Al2GeS [I-42d, no. 122] by DFT-r2SCAN -> rms thermal displacement of Al atoms parallel to c at 298 K 0.098 Å, root-mean-square displacement of aluminum perpendicular to the c axis at 298 K 0.099 Å, rms thermal displacement of Ge atoms parallel to c at 298 K 0.093 Å, root-mean-square displacement of germanium perpendicular to the c axis at 298 K 0.094 Å, rms thermal displacement of S atoms parallel to c at 298 K 0.089 Å, root-mean-square displacement of sulfur perpendicular to the c axis at 298 K 0.088 Å
ZrNiTeO6 [P-31c, no. 163] by r2SCAN+U -> rms thermal displacement of Ni atoms parallel to c at 298 K 0.081 Å, root-mean-square displacement of nickel perpendicular to the c axis at 298 K 0.082 Å, rms thermal displacement of Zr atoms parallel to c at 298 K 0.124 Å, root-mean-square displacement of zirconium perpendicular to the c axis at 298 K 0.064 Å, rms thermal displacement of Te atoms parallel to c at 298 K 0.066 Å, root-mean-square displacement of tellurium perpendicular to the c axis at 298 K 0.058 Å
PtMgBa3O6 [R-3c, no. 167] by DFT-r2SCAN -> rms thermal displacement of Ba atoms parallel to c at 298 K 0.082 Å, root-mean-square displacement of barium perpendicular to the c axis at 298 K 0.077 Å, rms thermal displacement of Mg atoms parallel to c at 298 K 0.075 Å, root-mean-square displacement of magnesium perpendicular to the c axis at 298 K 0.082 Å, rms thermal displacement of Pt atoms parallel to c at 298 K 0.056 Å, root-mean-square displacement of platinum perpendicular to the c axis at 298 K 0.059 Å
Mg2AlO5B [Pbam, no. 55] by DFT-r2SCAN -> B rms displacement from equilibrium along a, ⟨u_a²⟩^(1/2), at 298 K 0.059 Å, root-mean-square displacement of boron atoms along b at 298 K 0.059 Å, rms thermal displacement of B atoms parallel to c at 298 K 0.064 Å, O rms displacement from equilibrium along a, ⟨u_a²⟩^(1/2), at 298 K 0.061 Å, root-mean-square displacement of oxygen atoms along b at 298 K 0.062 Å, rms thermal displacement of O atoms parallel to c at 298 K 0.070 Å